| Formula | Space group | System | Theory | Remark | Mean electron effective mass [electron masses] | experiment |
|---|---|---|---|---|---|---|
| C2H18CdN2O12S2 | P-1 | -0.8% biaxial strain in the (001) plane | rVV10 | - | 0.81 | - |
| cubic Pb2ScNbO6 | Fm-3m | - | DFT-r2SCAN | - | 0.29 | - |
| brookite TiO2 | Pbca | +4.5% shear strain between [010] and [001] | DFT (LDA) | - | 1.42 | unstrained TiO2 (anatase, I41/amd): electron mass 1 m_e (approximate) |
| strontium zirconate | Cmcm | at 5 GPa | DFT-PBEsol | - | 0.60 | - |
| Sr2CdZnO2Se2 | P3m1 | - | DFT-r2SCAN | - | 0.22 | - |
| hexagonal tungsten trioxide | P6/mmm | +2% biaxial strain in the (11-20) plane | DFT-r2SCAN | - | 0.28 | unstrained WO3 (P21/c): electron mass 0.9 m_e (298 K, approximate value) |
| CoAg3C6N6 | P-31m | - | revTPSS | - | 1.33 | - |
| ordered Zn₀.₅Cd₀.₅Se₂ | P2₁/c | +4.5% shear strain between [001] and [010] | DFT-PBEsol | doubtful | 0.28 | - |
| Zn5STe4 | Imm2 | - | DFT-r2SCAN | - | 0.14 | - |
| HfZrMo₄O₁₆ | C2 | -0.5% biaxial strain in the (001) plane | DFT-PBEsol | - | 1.60 | - |
| Pb₃MgS₄ | P4/mmm | +1% biaxial strain in the (001) plane | optB86b-vdW | - | 0.16 | - |
| C₃HClTe₃ | P2₁/c | at 6 GPa | rVV10 | - | 0.62 | - |